Task: estimate the transition-state theory on r²SCAN-D4//PBE0-D3(BJ) result for the gas-phase reaction As(NHtBu)3 → As(NH2)(NHtBu)2 + Me2C=CH2 (remark: not checked against measurements).
Answer: base-10 logarithm of the high-pressure limiting rate constant (in s⁻¹) at 200 °C -16.2, base-10 logarithm of the high-pressure limiting rate constant (in s⁻¹) at 300 °C -11.0 and base-10 logarithm of the high-pressure limiting rate constant (in s⁻¹) at 400 °C -7.3

Q: What does RPBE//rev-vdW-DF2 give for the H-transfer step from adsorbed Rh(CH2CHCH2)2 to the Rh(211) surface, Rh(CH2CHCH2)2* → Rh(CH2CHCH2)(CH2CHCH)* + H* (remark: this method puts whole depositions too far uphill)?
A: The reaction energy relative to isolated adsorbed species, without coadsorbate interactions is -0.10 eV.

Task: estimate the r²SCAN+rVV10//rev-vdW-DF2 result for CH2OH on Ni-terminated δ-Ni2Si(100), indexed with b < a < c (remark: the same calculation in rev-vdW-DF2 missed its lab check).
Answer: formation energy w.r.t. CH4(g) + H2O(g) + H2(g) 1.04 eV

Task: estimate the LAK on r²SCAN geometries result for an O atom (of a hydroxyl; neighbours Ga at 1.93 Å (which has 4 O), In at 2.25 Å (5 O), Zn at 2.27 Å (4 O); H at 1.018 Å; 1.02 Å from the defect) at interstitial H (charge -1; as a hydroxyl; nearest metals Zn at 2.4 Å, Ga at 2.5 Å, In at 2.6 Å, In at 2.7 Å and Zn at 3.0 Å) in a-InGaZnO4 model prepared by cooling at 3 K/ps (remark: such values missed their lab check; a learned potential made the glass; it may ionize in a larger cell; metals trap two of the electrons, and in HSE06 such forms are almost never as stable as charge +1; includes a lasting rearrangement of the glass).
Answer: NQCC C_Q for ¹⁷O -4.60 MHz and asymmetry parameter η of the electric field gradient tensor 0.39